DFT results

formula & symmetry & theory & atomic volume [Å³ per atom] \\
\hline
Ta3Li2 & I4/mmm & optB86b-vdW & 17.4 \\